First-principles data

PET-OMat-S (machine-learned potential) predicts that orthorhombic Zr₂TaCo₂Si₃ (space group #36) ((001) plane strained biaxially by -0.8%) has an average volume per atom of 14.8 A^3/atom.
GGA-PBE gives cubic SrPbZrTiO₆ (space group #216) ((001)-plane biaxial strain: +3.6%, cell clamped out of plane) (remark: doubtful) an orientationally averaged effective hole mass (harmonic average) of 1.745 m_e.
PET-OMat-S+D3(BJ) (machine-learned potential) gives VAl3O6 (space group R3) (-2% biaxial strain in the (0001) plane) an average volume per atom of 8.8 A^3/atom.
SevenNet-l3i5 (machine-learned potential) predicts that Bi3Sb5 (space group Cm) (Cm order with 58% unlike pairs) has an arithmetic mean of the Voigt and Reuss shear moduli of 12.85 GPa, a VRH Young's modulus of 34.71 GPa and a ΔE vs. R3m order of 1.030 meV per atom.